Simulation summary

CoPt₂NiSi₄ (Pm) was studied in DFT-LDA, where its mean atomic volume equals 13.0 A^3/atom.
Within PBE0@PBE, an atomically thin sheet of PbZnSe₂ (both in-plane lattice constants changed by +3%) is found to have a computed direct gap Eg,dir of 2.077 eV.